Within r²SCAN+rVV10, a rearranged form of bare β-Si3N4(0001), after replacing 1.3 N per nm² by 3 Cl each (1.50 nm² cell) (remark: a rebuilt layer, which a real surface needn't reach; from a provisional projection) is found to have a mean ICOHP of the intact back bonds to N before the modification (surface Si bonded to 1 Cl of the added atoms) of -7.50 eV and a mean ICOHP of the intact back bonds to N after the modification (surface Si bonded to 1 Cl of the added atoms) of -7.94 eV.